Calculated properties

ZrTa2Fe3 [P4/mmm] | HSE06 | total magnetic moment per atom: 0.63 μ_B/atom
TiMnO3 [R3c] | r²SCAN | total magnetic moment per atom: 0.00 μ_B/atom